Compound  Space group  System  Functional  Remark  Result  experiment
W3GeSi5  I4mm  (110) slab, t_film = 4.6 Å  DFT-HSE06  -  calculated band-gap energy 0.00 eV  -
HfFeGe  P4/nmm  (001) surface, 12.4 Å film  DFT-PBEsol  -  γ_surf 1.25 J m-2  -
V  Fd-3m  (001) slab, t_film = 6.3 Å  DFT-r2SCAN  -  γ_surf 2.84 J m-2  V (bcc, Im-3m): mean surface energy = 2.5 J/m²
BeAg2SnS4  I-42m  (100) slab, t_film = 5.2 Å  mBEEF  doubtful: it includes the strain energy of another functional's geometry  γ_surf 0.59 J m-2  -
ordered GaP0.75As0.25  R3m  gallium-site silicon (site 6 of 8), substituted fraction x = 1/24  r2SCAN+rVV10  -  calculated electronic gap between occupied and empty levels 0.000 eV  -
Hf2ZrS4Se2  Cm  sheet, 1 layer  r2SCAN+rVV10  -  harmonic average of the effective mass of holes over crystal directions 0.237 m₀  -
Mg3Cd2HgTe6  Cm  neutral tellurium vacancy defect (site 5 of 6), 36-atom cell, chemical potentials of the pure elements  DFT-PBEsol  -  formation energy 2.22 eV  -
La2Ir3PdAl4  P-4m2  -  rev-vdW-DF2  -  DOS within ~0.4 eV of EF 0.640 states/eV per atom  -
MgTi2Ir2  -  (101) film, about 11 Å thick (on the ordered crystal's own axes), with Co for the outermost Ir  DFT-r2SCAN  -  electron work function 3.75 eV  -
AgGaS2  Pna21  (010) surface, 11.9 Å film  DFT (LDA)  -  E_vac − E_CBM 4.62 eV  -
V6MnCo  P4/mmm  neutral Co vacancy, 32-atom cell, from the pure elements  DFT-PBEsol  -  formation energy 3.85 eV  -
NiSnSb2  P3m1  -  BLYP  -  DOS within ~0.2 eV of EF 0.735 states/eV per atom; Fermi velocity averaged over the Fermi surface 4.174 10⁵ m/s  -